First-principles data

Task: estimate the r2SCAN+rVV10 result for a surface O atom (bonded to Hf, and to Hf of the adsorbate; 0.1 Å above the adsorbate-free surface's top heavy atom) beside the adsorbed product of the step (O)2HfCl2* + H2O → (O)2HfCl(OH)* + HCl (earlier: HfCl4 binds at O-H and loses Cl as HCl, then the grafted group loses Cl as HCl to another O-H) on hydroxylated monoclinic HfO₂ (1̄11) facet with 2.3 terminal OH and 2.3 μ-OH groups per nm² (coverage = 0.76/nm2) (remark: the product may have lower forms).
Answer: bonded O–Hf distance 2.05 Å and O–Hf(ads) bond length 1.88 Å

Q: What does r2SCAN+rVV10 give for an O atom (in C10H12HfLaO3; bonded to Hf and La; accepting an H bond from O) of the adsorbed product of the step Hf-O-H* + LaCp3 → Hf-O-La(C5H5)2* + CpH (earlier: HfCl4 binds at O-H and loses Cl as HCl, then H2O replaces the grafted group's Cl with OH, releasing HCl (three times)) on α-cristobalite SiO2(101) with 4.9 single silanols per nm² (coverage 0.61 per nm²) (remark: the product may have lower forms)?
A: The bonded O–Hf distance is 1.94 Å, the bonded O–La distance is 2.30 Å, the d(H···A) of the H-bond accepted from O is 1.69 Å and the Δz above the uppermost heavy atom of the adsorbate-free surface is 1.3 Å.